Computed values

* a-InGaZnO (In:Ga:Zn = 1:2:1), O atom (bonded to 2 In and 1 Ga; 2.62 Å from the defect) at an O vacancy holding one H (charge -1; as H on metal; the missing O was bonded to 1 In, 2 Ga and 1 Zn; nearest metals Ga at 1.8 Å, In at 2.0 Å, In at 2.2 Å, Zn at 2.5 Å and In at 3.2 Å): LAK on r2SCAN geometries (remark: such values missed their lab check; a learned potential made the glass; the structure isn't a minimum in HSE06; metals trap two of the electrons, and in HSE06 such forms are almost never as stable as charge +1) ¹⁷O quadrupole coupling C_Q (eQV_zz/h) 4.39 MHz
* β-Ga2O3 (space group C2/m, No. 12), substitutional As on the O site (As(O)), O site type: 3 × Ga at mean 1.87 Å, spin polarization 1 μB at q = +2 and 0 μB at q = +1, metastable minimum used for q = +2: HSE06 (remark: one charge is never the lowest (negative U); the host also self-traps holes; such energies were too low in their lab check) photon energy of vertical emission on hole capture at charge +1, if radiative 0.24 eV, vertical valence-band-to-defect transition energy, initial charge +2 2.48 eV
* 5-layer stack of BN in Ab Bc Cb Ba Ac stacking, atomic planes listed from the bottom, A/B/C for anions and a/b/c for cations: LDA (remark: not checked against measurements) perpendicular separation of neighbouring atomic planes across the gap between layers 1 and 2 from the bottom 3.229 Å, perpendicular separation of neighbouring atomic planes across the gap between layers 2 and 3 from the bottom 3.254 Å, perpendicular separation of neighbouring atomic planes across the gap between layers 3 and 4 from the bottom 3.228 Å, perpendicular separation of neighbouring atomic planes across the gap between layers 4 and 5 from the bottom 3.228 Å
* heavily doped SiGe (F-43m) with 3.7% substitution of Ge by B ([B] = 8.7×10²⁰ cm⁻³), neutral dopants arranged periodically in an ordered alloy, fixed undoped r2SCAN cell, without spin-orbit interaction: TASK on r2SCAN geometries (remark: not checked against measurements) Fermi level depth below the valence band maximum (undoped host, rigid-band approximation, same hole concentration) 0.364 eV, D(EF) for rigid bands of the pure host at matched hole density 3.9e+21 per eV per cm³
* H interstitial defect near the Al2O3–Al0.25Ga0.75N(0001) interface, 1.4 Å into the amorphous Al2O3 from interface 1, the Ga face, (0001), of Al0.25Ga0.75N against Al2O3, bonded to 1 H at charge +1, bonded to 1 Al + 1 Ga at charge -1: HSE06 (remark: one site in one model; the defect moves or rebonds away from this site; its depth differs with its charge; this method missed its lab check; includes rebonding) 1D configuration coordinate offset ΔQ, charge states +1/-1 6.3 amu^½ Å
* AlF3 on the Al/Ir-terminated (110) surface of IrAl: rev-vdW-DF2 closest Al(ads)–Ir(surf) contact 2.46 Å, shortest aluminum-aluminum bond from adsorbate to surface 2.85 Å, closest F(ads)–Al(surf) contact 1.91 Å, longest intra-adsorbate Al-F bond length 1.81 Å
* atomic H adsorbed on Ru(0001) precovered with 12.6 O per nm², 1.59 nm² cell: RPBE//rev-vdW-DF2 (remark: the same calculation in rev-vdW-DF2 missed its lab check on clean surfaces) formation energy referenced to gas-phase H2 0.06 eV
* an adlayer of acac on Mo(110), 1.75 nm² cell, acac: acetylacetonate: rev-vdW-DF2 work function for an areal density of 0.6 adsorbates per nm² 4.44 eV, mean Bader partial charge summed over each adsorbate, at 0.6 adsorbates per square nanometer -1.59 e, work function for an areal density of 1.1 adsorbates per nm² 4.14 eV, mean Bader partial charge summed over each adsorbate, at 1.1 adsorbates per square nanometer -1.62 e, work function for an areal density of 1.7 adsorbates per nm² 3.88 eV, mean Bader partial charge summed over each adsorbate, at 1.7 adsorbates per square nanometer -1.64 e
* W (space group Im-3m, No. 229), Ni diffusion by exchange with a vacancy, replacing tungsten, with a tungsten-site vacancy as its partner: PBEsol on r2SCAN geometries (remark: the same calculation in r2SCAN missed its lab check on differences between solutes) Ea for diffusion, equilibrium cv 4.78 eV, activation energy of diffusion at a fixed vacancy concentration 1.37 eV
* amorphous InGaZn4O7 with an amorphous Al2O3 overlayer, Al atom (bonded to 4 O at 1.79 to 2.08 Å and 1 H at 1.79 Å; bonded to the added H; 0.3 Å into the amorphous InGaZn4O7 from the interface) at an O vacancy with added 2 H (charge +2; 1.2 Å into the amorphous Al2O3 from the interface) in a stack: HSE06 ΔSCF (remark: atoms' shifts narrowly missed their lab check; one small model of the interface; includes a wider rearrangement of the stack; the frozen core made Al's shifts 12% off in test molecules; includes this model's interface dipole) Al 2p binding energy shift relative to the average inside the defect-free amorphous Al2O3 0.89 eV
* gas-phase dissociative electron attachment e⁻ + SnMe3(SMe) → SnMe3⁻ + SMe: r2SCAN-D4//ωB97X-D3(BJ) (remark: not checked against measurements) Eth (thermochemical, 0 K) 1.42 eV
* Y3Rh3Ga8 (space group Immm, No. 71), relaxed using the r2SCAN functional, a the shortest axis and c the longest: PBEsol ballistic conductance per unit area across the (001) plane 0.282 ×10¹⁵ S/m², ballistic conductance per unit area across the (100) plane 0.385 ×10¹⁵ S/m², ballistic conductance per unit area across the (010) plane 0.413 ×10¹⁵ S/m², ballistic conductance per unit area across the (110) plane 0.392 ×10¹⁵ S/m², ballistic conductance per unit area across the (101) plane 0.384 ×10¹⁵ S/m², ballistic conductance per unit area across the (011) plane 0.380 ×10¹⁵ S/m²
* amorphous InGaZnO4 of low density (4.75 g/cm³), O atom (neighbours Ga at 1.84 Å (which has 3 O), Zn at 1.92 Å (4 O), In at 2.08 Å (5 O); 2.85 Å from the defect) at an O vacancy (charge +1; the missing O was bonded to 2 In and 1 Ga; nearest metals In at 1.8 Å, Ga at 2.0 Å, Zn at 3.0 Å, In at 3.1 Å and Ga at 3.4 Å): r2SCAN (remark: not checked against measurements; a learned potential made the glass; this form is never the stable one in HSE06) ¹⁷O isotropic hyperfine coupling constant -33.2 MHz, smallest-magnitude ¹⁷O A-tensor principal component -20.9 MHz, ¹⁷O hyperfine tensor eigenvalue of second-largest magnitude -21.3 MHz, ¹⁷O hyperfine tensor eigenvalue of greatest magnitude -57.2 MHz
* reaction MgClI(g) → MgI(g) + Cl(g): ωB97M-V//ωB97X-D3(BJ) (remark: not checked against measurements) bond dissociation energy (BDE) at 0 K 4.77 eV
* the reaction Al(CH3)3Cl* + Ta(CH3)3Cl* → Ta(CH3)4Cl* + Al(CH3)2Cl* on Al-terminated Al3Ta(110): harmonic transition-state theory on r2SCAN+rVV10//rev-vdW-DF2 (remark: the same calculation in rev-vdW-DF2 missed its lab check on barriers; only an estimate, as no saddle converged) log10 of the forward rate constant in s⁻¹ at 200 °C, per site at unit coverages -4.3, log10 of the forward rate constant in s⁻¹ at 300 °C, per site at unit coverages -1.6, log10 of the forward rate constant in s⁻¹ at 400 °C, per site at unit coverages 0.3, log10 of the reverse rate coefficient in s⁻¹ per surface site at 300 °C, for unit coverages of the reacting species 2.2
* NiAl (space group Pm-3m, No. 221), neutral vacancy on the Al sublattice (V(Al)), reconstructed by a single Ni jump (Ni site → Al site), energy of the removed Al taken from its elemental phase: r2SCAN+rVV10 on rescaled r2SCAN geometries (remark: not checked against measurements) E_form 2.35 eV
* interstitial O near the interface of HfO2/SiO2 on Si(001), 0.8 Å into the Si from interface 1, the upper (001) face of Si against SiO2, bonded to 2 Si at charge 0: r2SCAN (remark: one site in one model; shallow levels aren't counted) thermodynamically stable charge state across the entire band gap of Si 0.00 e
* gas-phase ion-pair formation e⁻ + HfCp(OH)2 → HfCp(OH)⁺ + OH⁻ + e⁻: PBE0-D3(BJ)//ωB97X-D3(BJ) (remark: not checked against measurements) Eth (thermochemical, 0 K) 9.81 eV
* single Cu adatom on the Ta_0.75Co_0.25 top layer of Ta(110): PBEsol (remark: the same calculation in r2SCAN+rVV10 missed its lab check on metal adatoms; the added element's arrangement is assumed) adatom binding energy relative to the free atom (negative = bound) -3.985 eV
* alpha-Al2O3 (space group R-3c), H on O's site, charge +1, no free-carrier scattering, averaged over directions: r2SCAN + T-matrix and Boltzmann transport (remark: this method missed its lab check on dopants that give free carriers; the defect's scattering is probably a little low) defect concentration at which κ_latt(300 K) is 10% below its defect-free value 1.1e+20 cm^-3
* a-InGaZnO (In:Ga:Zn = 10:1:1), O atom (bonded to 3 In; 2.43 Å from the defect) at interstitial H (charge +1; as a hydroxyl; nearest metals In at 2.6 Å, In at 2.7 Å, In at 2.7 Å, Ga at 2.9 Å and In at 3.0 Å): HSE06 on r2SCAN geometries (remark: such values missed their lab check; a learned potential made the glass) ¹⁷O quadrupole coupling C_Q (eQV_zz/h) 5.89 MHz
* AlN, substitutional P on the Al site (P(Al)), charge -2, atom: P with 2 N at 1.84 to 1.85 Å and 2 Al at 2.54 Å, part of the defect: HSE06 ΔSCF on r2SCAN geometries (remark: such values missed their lab check, which had only other elements) ΔEB(P 2p) relative to P_Al (q = +2) -6.65 eV
* gas-phase reaction Ga(NEtMe)3 + H2O → Ga(NEtMe)2(OH) + HNEtMe: ωB97M-V//PBE0-D3(BJ) (remark: not checked against measurements) heat of reaction at 298 K (ΔH, negative if exothermic) -27.4 kJ/mol, Gibbs free energy of reaction at 298 K and 1 bar -40 kJ/mol, Gibbs free energy of reaction at 500 K and 1 bar -50 kJ/mol, Gibbs free energy of reaction at 700 K and 1 bar -59 kJ/mol
* amorphous indium-gallium oxide (3:1 In:Ga), In atom (bonded to 6 O; 3.80 Å from the defect) at interstitial H (charge +1; as a hydroxyl; nearest metals Ga at 2.4 Å, In at 2.5 Å, Ga at 2.5 Å, In at 2.6 Å and In at 3.3 Å): LAK on r2SCAN geometries (remark: such values missed their lab check, which had only other elements; a learned potential made the glass) C_Q(¹¹⁵In) -244 MHz